First-principles data

Within PET-OMAD-S (machine-learned potential), the Mg-Pb compound MgPb in #12 is found to have a formation energy of -0.08 eV per atom.

Within PBEsol, a neutral copper-on-aluminum antisite in Al-Cu compound AlCu in #123 (Cu-rich case, periodic cell with 32 atoms) is found to have a formation energy of -0.69 eV.

Within PBEsol, a titanium-on-vanadium substitution in rock-salt VC (25% Ti doping) is found to have a density of electronic states g(E) within roughly 0.4 eV on either side of the Fermi level of 0.480 states/eV per atom.

The (10-11) surface plane of gallium germanide (Ga3Ge2) in #166 (7.9 Å thick film) was studied in PBE, where its avg. NN distance rNN equals 2.744 Å, its z_max − z_min of the slab's atomic positions equals 6.738 Å and its shortest interatomic distance d_min equals 2.701 Å.

A sheet of MoSSe in #8 (2 layers thick) was studied in LDA, where its calculated Eg^dir equals 1.518 eV.

A sheet of ordered W0.5Mo0.5Te0.5Se1.5 was studied in PBEsol (remark: doubtful), where its E_vac − E_VBM equals 4.91 eV.

Within PBEsol, the (11-20) surface of KTiSe2 in R3m (3.7 Å film) is found to have a surface energy γ of 0.24 J m⁻².

The (110) surface of IrNiGeSi in Pmm2 (4.5 Å film) was studied in r²SCAN, where its avg. NN distance rNN equals 2.380 Å, its z_max − z_min of the slab's atomic positions equals 2.439 Å and its shortest interatomic distance d_min equals 2.361 Å.